Calculated properties

Calculations on ZrRuSi (Imm2, #44) with LDA yield a DOS near E$_{F}$ (about ±0.2 eV) of 0.908 states/eV per atom.